DFT results

According to PBE0-D3(BJ)//ωB97X-D3(BJ), the gas-phase dissociation SiMe(OH)2 → Si(OH)2 + CH3 (remark: not checked against measurements) has a bond dissociation energy (BDE) at 0 K of 1.86 eV.

At the rev-vdW-DF2//r²SCAN+rVV10 level, the reaction GeH2* → GeH* + H* (decomposition of an adsorbed fragment; the group's H moves to a surface Ge atom that is two bonds from its site) bridging the two atoms of one dimer (Ge and Ge) on otherwise adsorbate-free Ge(001)-(2×1) (2.56 nm² cell) (remark: not checked against measurements) shows a reaction energy of -0.23 eV.

According to a collision-limit estimate on r²SCAN-D4//PBE0-D3(BJ), the gas-phase reaction AuCl(CNMe) → AuCl + CNMe (CNMe: methyl isocyanide) (remark: not checked against measurements) has a log10(k∞,max/s⁻¹) at 200 °C of -14.3, a log10(k∞,max/s⁻¹) at 300 °C of -8.7 and a log10(k∞,max/s⁻¹) at 400 °C of -4.7.

At the r²SCAN+rVV10 level, perovskite SrTiO3 with 4 La for Sr and 4 Ga for Ti in 8 formula units (one quasi-random cell, stress-free, space group P1) (remark: not checked against measurements) shows an average Ga–ligand bond length of 1.976 angstrom, a shortest Ga bond length of 1.947 angstrom, an effective number of neighbours coordinating gallium of 6, a Δr_max(Ga) from the ideal site of 0.02 angstrom and a Δr_max(O) from the ideal site of 0.35 angstrom.

At the RPBE//rev-vdW-DF2 level, SiCl3F* → SiCl2F* + Cl* on the Si-terminated CoSi2(111) surface (remark: the reactant is unbound in this method, so this means little) shows an E_a from the adsorbed reactant of 1.34 eV.

At the HSE06 level, F on O's site in amorphous Ga2O3 (at an O site originally bonded to Ga at 1.86 Å, Ga at 1.86 Å, Ga at 1.91 Å, Fermi level at the conduction band minimum, against ½F2 and ½O2) (remark: a learned potential made the glass; not checked against measurements; one site in one model; includes a lasting rearrangement of the glass) shows a defect formation energy, q = -1 of 0.11 eV.

According to HSE06 on r²SCAN geometries, an O atom (bonded to 1 In and 2 Ga at 1.82 to 2.10 Å) in low-density amorphous InGaZnO4 (5.53 g/cm³) (defect-free, quenched sample 8) (remark: such values missed their lab check; a learned potential made the glass) has a ¹⁷O quadrupolar coupling constant C_Q of 5.77 MHz.

At the harmonic transition-state theory on r²SCAN+rVV10//rev-vdW-DF2 level, dissociation of adsorbed cyclo[C(C(C)(CH3))CHCHC(CO)CHCH] into cyclo[C(C(C)(CH3))CHCHC(C)CHCH]* and O* on Ru(10-11) (remark: the same calculation in rev-vdW-DF2 missed its lab check on barriers) shows a log10(k_1/s⁻¹), forward step, T = 200 °C of 1.5, a log10(k_1/s⁻¹), forward step, T = 300 °C of 3.5, a log10(k_1/s⁻¹), forward step, T = 400 °C of 5.0 and a common logarithm of the rate constant of the back reaction in s⁻¹ per site, at 300 °C and unit coverages of -1.6.

According to r²SCAN+rVV10, a surface O atom (bonded to Si, and to Si of the adsorbate; 0.3 Å below the adsorbate-free surface's top heavy atom; one of 2 alike) beside the adsorbed product of the step O-H* + O-Si(OEt)3* → (O)2Si(OEt)2* + EtOH (earlier: Si(OEt)4 binds at O-H and loses OEt as EtOH) on a-SiO2 (4.1 OH/nm²) (coverage 0.69 per nm²) (remark: one small patch, and a learned potential made the glass; the surface is metastable, as it has a lower form; the product may have lower forms) has an O–Si bond length of 1.62 angstrom and a length of the O-Si bond to the adsorbed species of 1.63 angstrom.

According to B2GP-PLYP-D3(BJ)//ωB97X-D3(BJ), dissociative electron capture by gaseous OsCl4 to give OsCl3⁻ and atomic chlorine (remark: not checked against measurements; a ground state's spin is unsure) has a 0 K thermochemical threshold energy of -0.10 eV.

At the rev-vdW-DF2 level, SiI2OH adsorbed on Mo/Si-terminated tetragonal MoSi2(110) shows a minimum bond length from adsorbed-species silicon to surface molybdenum of 2.45 angstrom, a nearest-neighbour distance from adsorbate Si to surface Si of 2.87 angstrom, a minimum bond length from adsorbed-species iodine to surface molybdenum of 2.87 angstrom, an O-H bond length of the adsorbed species of 0.97 angstrom, an O-Si bond length of the adsorbed species of 1.65 angstrom and a d_max(Si-I) within the adsorbate of 2.92 angstrom.

At the optB88-vdW//rev-vdW-DF2 level, the reaction CH3N* → CH2N* + H* on Hf/N-terminated HfN(100) (remark: not checked against measurements; the program warned about an electronic state) shows a ΔE_rxn (species adsorbed separately) of 0.04 eV.

At the ωB97M-V//ωB97X-D3(BJ) level, GeF3Br⁻(g) → GeF2Br(g) + F⁻(g) (remark: not checked against measurements) shows a 0 K dissociation energy of 3.68 eV.

At the rev-vdW-DF2 level, N-covered Ni(111) surface (atomic N adlayer) (0.85 nm² cell) (remark: at best metastable in rev-vdW-DF2; lies above a mixture of thinner and denser layers in rev-vdW-DF2; may be far too high, as forms that rebuild the surface were set aside) shows a work function of the adsorbate-covered surface at 13.0 per nm² of 6.60 eV and an average net Bader charge on each adsorbate at 13.0 nm^-2 of -0.75 e.

According to PBE0-D3(BJ)//ωB97X-D3(BJ), the gas-phase dissociative ionization e⁻ + ZnCl(dmp) → Zn(dmp) + Cl⁺ + 2 e⁻ (dmp: 3-dimethylaminopropyl) (remark: not checked against measurements) has a 0 K thermochemical threshold energy of 17.83 eV.

According to r²SCAN with HSE06 band edges, the W interstitial in CuAu-I Ga0.5Al0.5As (an ordered alloy) (remark: a lower state may be missing) has a zero-phonon energy for electron capture at a centre of charge +1 of 0.93 eV, a relaxation energy for electron capture in charge state +1 of 0.13 eV, a mean phonon energy of the q → q − 1 electron-capture transition with q = +1 of 32 meV, a lower-bound estimate of the Huang–Rhys parameter S for electron trapping in charge state +1 of 3.9, a classical barrier for electron capture by multiphonon emission at a center of charge +1 of 1.26 eV and a PL band width W(300 K) for electron capture by the +1 state of 0.20 eV.